HSE06 gives Sn4SSe2Te [P2/m] a minimum optical phonon frequency ω_min at the Γ point (imaginary modes negative) of -92.44 cm⁻¹.

PBEsol predicts that YPd2In [P63/mmc] (P = 9 GPa) has a minimum optical phonon frequency ω_min at the Γ point (imaginary modes negative) of 66.14 cm⁻¹.